{"compound": "Ag2 Se3 Sn1", "space_group": "Fdd2", "system": "substitutional cadmium impurity at the silver site (Cd_Ag) (site 1 of 3), 1-in-8 replacement", "method": "DFT-LDA", "remark": "doubtful: it includes the strain energy of another functional's geometry", "substitutional energy [eV]": -0.37}
{"compound": "(110)-oriented Pt1 Ta1 surface", "space_group": "P4/mmm", "system": "13.8 Å slab", "method": "DFT-LDA", "remark": "doubtful: it includes the strain energy of another functional's geometry", "surface formation energy [J m-2]": 3.27}
{"compound": "(11-20)-oriented Al3 Cu1 surface", "space_group": "R-3m", "system": "7.0 Å slab", "method": "HSE", "work function Φ [eV]": 4.20}
{"compound": "(101)-oriented Cu1 Ge1 Hf1 Si1 surface", "space_group": "P4/nmm", "system": "10.3 Å slab", "method": "HSE", "work function Φ [eV]": 4.93}